Simulation summary

Task: estimate the r2SCAN+D3(BJ)-ATM result for the (101) surface plane of Rh₅Zn (P4/mmm) (7.8 Å film).
Answer: surface energy 2.57 J/m²

Q: What does WC give for the (101) surface plane of BaLa₂O₂ (I4/mmm) (12.2 Å film)?
A: The surface energy is 0.74 J/m².

Task: estimate the MACE-MPA-0 (machine-learned potential) result for the (100) surface plane of CaYAgS₃ (P2₁/m) (14.6 Å film).
Answer: surface energy 0.78 J/m²

Q: What does TM give for the (010) surface plane of MoPt₅ (Cmmm) (11.8 Å film) (remark: doubtful: it includes the strain energy of another functional's geometry)?
A: The surface energy is 2.20 J/m².

Q: What does DFT (PBEsol) give for the (010) surface plane of PdAu₂Sn₂Sb₂ (C2/m) (10.6 Å film)?
A: The surface energy is 0.82 J/m².

Task: estimate the PET-OMat-S (machine-learned potential) result for the (110) surface plane of NiAg₈ (I4/mmm) (6.0 Å film).
Answer: surface energy 0.79 J/m²

Task: estimate the r2SCAN+D4+SOC result for the (001) surface plane of BaMgS₂ (Pmmn) (9.4 Å film) (remark: doubtful: it includes the strain energy of another functional's geometry).
Answer: surface energy 0.49 J/m²

Task: estimate the SCAN+rVV10 result for the (100) surface of Sr2MgSb2 (Cmc21) (9.5 Å film) (remark: doubtful: it includes the strain energy of another functional's geometry).
Answer: surface energy 0.87 J/m²

Task: estimate the r2SCAN meta-GGA result for the (100) surface plane of Zr₂Zn₃ (P4/mbm) (6.5 Å film).
Answer: surface energy 1.83 J/m²

Task: estimate the DFT (PBEsol) result for the (110) surface plane of NbVMn₂ (P4/mmm) (6.2 Å film) (remark: doubtful).
Answer: surface energy 2.98 J/m²

Q: What does r2SCAN meta-GGA give for the (11-20) surface of Ta3Ru4Al (R-3m) (10.9 Å film)?
A: The surface energy is 2.30 J/m².

Q: What does BEEF-vdW give for the (001) surface plane of Co₂Ni (I4₁/amd) (15.5 Å film) (remark: doubtful: it includes the strain energy of another functional's geometry)?
A: The surface energy is 2.36 J/m².